Q: What does r2SCAN meta-GGA give for RuTeSe [P213, No. 198]?
A: The volume is 20 Å³/atom.